Calculated properties

m-ZrO$_{2}$($\bar{1}$11) fluorinated to 18.0 F per nm², reaction Zr* + 4 F* + 2 Hhfac(g) → Zr vacancy + ZrF2(hfac)2(g) + 2 HF(g) at a top Zr atom (originally bonded to already come out onto the surface, 6.4 Å from its site, and has 6 F), in a rebuilt form of the surface, 1.33 nm² cell by r²SCAN+rVV10 (remark: this method missed its lab check on which materials etch; the surface has many rebuilt forms, and lower ones may exist; the surface is metastable, as it has a lower form) => overall reaction energy per atom removed 2.11 eV
bulk crystalline MgF$_{2}$ [P42/mnm], etch reaction MgF2(s) + 2 PMe3(g) → MgF2(PMe3)2(g) by rev-vdW-DF2//r²SCAN+rVV10 (remark: only r2SCAN+rVV10 has a lab check's verdict) => overall reaction energy per atom removed 2.09 eV
α-AlF$_{3}$(01$\bar{1}$2) with a single AlF$_{3}$ ad-unit, reaction Al* + 3 F* + CH3SH(g) → AlF2(SCH3)(g) + HF(g) at the added Al atom (originally bonded to 5 F), 1.92 nm² cell by rev-vdW-DF2//r²SCAN+rVV10 (remark: r2SCAN+rVV10 missed its lab check on which materials etch) => overall reaction energy per atom removed 3.55 eV
bulk LaF3 [P-3c1], etch reaction LaF3(s) + C2H6(g) → LaF2(C2H5)(g) + HF(g) by RPBE//r²SCAN+rVV10 (remark: only r2SCAN+rVV10 has a lab check's verdict) => overall reaction energy per atom removed 5.17 eV
bulk crystalline Ga$_{2}$O$_{3}$ [C2/m], etch reaction 1/2 Ga2O3(s) + 3 CH3OH(g) → Ga(OCH3)3(g) + 1.5 H2O(g) by HSE06-D3(BJ)//r²SCAN+rVV10 (remark: only r2SCAN+rVV10 has a lab check's verdict) => overall reaction energy per atom removed 2.01 eV
bulk crystalline ZnO [P63mc], etch reaction ZnO(s) + 2 CH3SH(g) → Zn(SCH3)2(g) + H2O(g) by ωB97M-V//r²SCAN+rVV10 (remark: only r2SCAN+rVV10 has a lab check's verdict) => overall reaction energy per atom removed 1.02 eV
HfF$_{4}$(100) surface, reaction Hf* + 4 F* + 2 CO(g) → Hf vacancy + HfF4(CO)2(g) at a top Hf atom (originally bonded to 6 F), 1.52 nm² cell by rev-vdW-DF2//r²SCAN+rVV10 (remark: not checked against measurements) => overall reaction energy per atom removed 2.19 eV
β-ZrF4(100), reaction Zr* + 4 F* + SiCl4(g) → Zr vacancy + ZrF3Cl(g) + SiFCl3(g) at a top Zr atom (originally bonded to 6 F), 1.54 nm² cell by r²SCAN+rVV10 (remark: this method missed its lab check on which materials etch) => overall reaction energy per atom removed 3.10 eV
bulk crystalline ScF$_{3}$ [Pm-3m], etch reaction ScF3(s) + CH3OH(g) → ScF2(OCH3)(g) + HF(g) by HSE06-D3(BJ)//r²SCAN+rVV10 (remark: only r2SCAN+rVV10 has a lab check's verdict) => overall reaction energy per atom removed 4.16 eV
surface-fluorinated α-Al$_{2}$O$_{3}$(0001), 15.3 F nm⁻², reaction Al* + 3 F* + 2 Hdmae(g) → Al vacancy + AlF(dmae)2(g) + 2 HF(g) (dmae = 2-dimethylaminoethoxide) at a top Al atom (originally bonded to 3 O and 3 F), 1.37 nm² cell by r²SCAN+rVV10 (remark: this method missed its lab check on which materials etch) => overall reaction energy per atom removed 3.77 eV
InF$_{3}$(01$\bar{1}$2) surface, reaction In* + 3 F* + C2H6(g) → In vacancy + InF2(C2H5)(g) + HF(g) at a top In atom (originally bonded to 6 F), 1.17 nm² cell by HSE06-D3(BJ)//r²SCAN+rVV10 (remark: r2SCAN+rVV10 missed its lab check on which materials etch) => overall reaction energy per atom removed 5.20 eV
bulk crystalline HfF$_{4}$ [C2/c], etch reaction HfF4(s) + CH3COOH(g) → HfF3(CH3COO)(g) + HF(g) by r²SCAN+rVV10 => overall reaction energy per atom removed 2.78 eV
MnCl2(10-14), reaction Mn* + 2 Cl* + NH3(g) → Mn vacancy + MnCl2(NH3)(g) at a top Mn atom (originally bonded to 5 Cl), 1.58 nm² cell by RPBE//r²SCAN+rVV10 (remark: not checked against measurements) => overall reaction energy per atom removed 0.29 eV
bulk crystalline CoCl$_{2}$ [R-3m], etch reaction CoCl2(s) + C2H6(g) → CoCl(C2H5)(g) + HCl(g) by r²SCAN+rVV10 (remark: another spin state is close in energy) => overall reaction energy per atom removed 4.25 eV
GaF3(01-12) at its fivefold site, reaction Ga* + 3 F* + 3 SiI4(g) → Ga vacancy + GaI3(g) + 3 SiFI3(g) at a top Ga atom (originally bonded to 5 F), 2.01 nm² cell by ωB97M-V//r²SCAN+rVV10 (remark: r2SCAN+rVV10 missed its lab check on which materials etch) => overall reaction energy per atom removed 1.10 eV
MgCl$_{2}$(10$\bar{1}$4) surface, reaction Mg* + 2 Cl* + HCOOH(g) → Mg vacancy + MgCl(HCOO)(g) + HCl(g) at a top Mg atom (originally bonded to 5 Cl), 1.56 nm² cell by RPBE//r²SCAN+rVV10 (remark: r2SCAN+rVV10 missed its lab check on which materials etch) => overall reaction energy per atom removed 1.85 eV
ZnF$_{2}$(110) surface, reaction Zn* + 2 F* + 2 NH3(g) → Zn vacancy + ZnF2(NH3)2(g) at a top Zn atom (originally bonded to 5 F), 1.65 nm² cell by HSE06-D3(BJ)//r²SCAN+rVV10 (remark: not checked against measurements) => overall reaction energy per atom removed 1.86 eV
amorphous-phase AlOF, reaction Al* + 3 F* + C2H6(g) → Al vacancy + AlF2(C2H5)(g) + HF(g) at a top Al atom (originally bonded to 4 F and 2 O), in a rebuilt form of the surface, 1.39 nm² cell by rev-vdW-DF2//r²SCAN+rVV10 (remark: r2SCAN+rVV10 missed its lab check on which materials etch; one site of one small amorphous model) => overall reaction energy per atom removed 6.43 eV
bulk crystalline SnF$_{4}$ [I4/mmm], etch reaction SnF4(s) + CH4(g) → SnF3(CH3)(g) + HF(g) by RPBE//r²SCAN+rVV10 (remark: only r2SCAN+rVV10 has a lab check's verdict) => overall reaction energy per atom removed 0.56 eV
YF3(010), reaction Y* + 3 F* + 2 SiCl4(g) → Y vacancy + YFCl2(g) + 2 SiFCl3(g) at a top Y atom (originally bonded to 8 F), 1.66 nm² cell by RPBE//r²SCAN+rVV10 (remark: r2SCAN+rVV10 missed its lab check on which materials etch) => overall reaction energy per atom removed 2.73 eV
bulk crystalline CaF$_{2}$ [Fm-3m], etch reaction CaF2(s) + 2 NH3(g) → CaF2(NH3)2(g) by rev-vdW-DF2//r²SCAN+rVV10 (remark: only r2SCAN+rVV10 has a lab check's verdict) => overall reaction energy per atom removed 2.39 eV
Cu(111) surface with an adatom, reaction Cu* + Hhfac(g) → Cu(hfac)(g) + 0.5 H2(g) at the added Cu atom (originally bonded to 3 Cu), 1.37 nm² cell by r²SCAN+rVV10 (remark: not checked against measurements) => overall reaction energy per atom removed 1.35 eV
bulk CuCl2 [C2/m], etch reaction CuCl2(s) + N2H4(g) → CuCl2(N2H4)(g) by rev-vdW-DF2//r²SCAN+rVV10 (remark: only r2SCAN+rVV10 has a lab check's verdict) => overall reaction energy per atom removed 0.30 eV
chlorinated monoclinic HfO2(-111), with 9.2 Cl per nm², reaction Hf* + 4 Cl* + Hdmae(g) → Hf vacancy + HfCl3(dmae)(g) + HCl(g) (dmae = 2-dimethylaminoethoxide) at a top Hf atom (originally bonded to 4 O and 3 Cl), 1.31 nm² cell by r²SCAN+rVV10 (remark: this method missed its lab check on which materials etch; includes the strain of a crowded layer; may include a rearrangement of the surface) => overall reaction energy per atom removed 0.95 eV
In$_{2}$O$_{3}$(111) (bixbyite, Ia-3, fluorinated surface, 3.4 F/nm²), reaction In* + 3 F* + 3 C2H6(g) → In vacancy + In(C2H5)3(g) + 3 HF(g) at a top In atom (originally bonded to 3 O and 3 F), 1.78 nm² cell by rev-vdW-DF2//r²SCAN+rVV10 (remark: r2SCAN+rVV10 missed its lab check on which materials etch) => overall reaction energy per atom removed 8.26 eV
bulk crystalline LaCl$_{3}$ [P63/m], etch reaction LaCl3(s) + 2 CO(g) → LaCl3(CO)2(g) by HSE06-D3(BJ)//r²SCAN+rVV10 (remark: only r2SCAN+rVV10 has a lab check's verdict) => overall reaction energy per atom removed 2.74 eV
SrF$_{2}$(111) surface, reaction Sr* + 2 F* + Si(CH3)3(OCH3)(g) → Sr vacancy + SrF(OCH3)(g) + SiF(CH3)3(g) at a top Sr atom (originally bonded to 7 F), 1.29 nm² cell by rev-vdW-DF2//r²SCAN+rVV10 (remark: r2SCAN+rVV10 missed its lab check on which materials etch) => overall reaction energy per atom removed 6.41 eV
bulk molybdenum [Im-3m], etch reaction Mo(s) + 3 HCOOH(g) → Mo(HCOO)3(g) + 1.5 H2(g) by rev-vdW-DF2//r²SCAN+rVV10 (remark: only r2SCAN+rVV10 has a lab check's verdict) => overall reaction energy per atom removed 1.07 eV
bulk crystalline CuI [F-43m], etch reaction CuI(s) + pyridine(g) → CuI(py)(g) (py = pyridine) by rev-vdW-DF2//r²SCAN+rVV10 (remark: only r2SCAN+rVV10 has a lab check's verdict) => overall reaction energy per atom removed 0.36 eV
bulk crystalline FeCl$_{2}$ [C2/m], etch reaction FeCl2(s) + Hacac(g) → FeCl(acac)(g) + HCl(g) by rev-vdW-DF2//r²SCAN+rVV10 (remark: only r2SCAN+rVV10 has a lab check's verdict; its electronic state is in doubt) => overall reaction energy per atom removed 1.60 eV
m-ZrO$_{2}$($\bar{1}$11) fluorinated to 18.0 F per nm², reaction Zr* + 4 F* + NH3(g) → Zr vacancy + ZrF4(NH3)(g) at a top Zr atom (originally bonded to already come out onto the surface, 6.4 Å from its site, and has 6 F), in a rebuilt form of the surface, 1.33 nm² cell by r²SCAN+rVV10 (remark: not checked against measurements; the surface has many rebuilt forms, and lower ones may exist; the surface is metastable, as it has a lower form) => overall reaction energy per atom removed 1.47 eV
Y$_{2}$O$_{3}$(111) (bixbyite, Ia-3, fluorinated surface, 3.1 F/nm²), reaction Y* + 3 F* + 3 Hhfac(g) → Y vacancy + Y(hfac)3(g) + 3 HF(g) at a top Y atom (originally bonded to 3 O and 3 F), 1.94 nm² cell by r²SCAN+rVV10 (remark: this method missed its lab check on which materials etch) => overall reaction energy per atom removed 6.90 eV